Calculated properties

AlC$_{4}$Si$_{3}$ in No. 215 | DFT (r2SCAN) | volume: 11 Å³ per atom
ordered W$_{0.5}$Mo$_{0.5}$O$_{3}$ in No. 2 | r2SCAN+rVV10 | volume: 13 Å³ per atom
Zr2Tl2C in P-3m1 | DFT (r2SCAN) | volume: 20 Å³ per atom
CdNa$_{2}$S$_{2}$ in No. 115 | DFT (r2SCAN) | volume: 22 Å³ per atom
CsLi$_{4}$Pt$_{8}$ in No. 187 | DFT (PBE) | volume: 21 Å³ per atom
spinel Sn3N4 in Fd-3m | r2SCAN+rVV10 | volume: 13 Å³ per atom
TlSn2Br5 in I4/mcm | r2SCAN+rVV10 | volume: 31 Å³ per atom
BiNb$_{2}$Ta$_{7}$ in No. 12 | r2SCAN+rVV10 | volume: 19 Å³ per atom
NbMoO5Cl in P21/m | r2SCAN+rVV10 | volume: 15 Å³ per atom
Al$_{2}$CaNi$_{4}$ in No. 136 | DFT (r2SCAN) | volume: 14 Å³ per atom
ordered Mg$_{0.5}$Zn$_{0.5}$O in No. 166 | r2SCAN+rVV10 | volume: 9 Å³ per atom
Mo$_{2}$Si$_{3}$Ti$_{3}$ in No. 193 | DFT (r2SCAN) | volume: 15 Å³ per atom
BaGe$_{3}$Rh in No. 107 | DFT (PBE) | volume: 22 Å³ per atom
GeSe$_{36}$Sn$_{17}$ in No. 164 | r2SCAN+rVV10 | volume: 26 Å³ per atom
HfMgN$_{2}$ in No. 166 | DFT (r2SCAN) | volume: 11 Å³ per atom
LaNaSe$_{2}$ in No. 166 | r2SCAN+rVV10 | volume: 28 Å³ per atom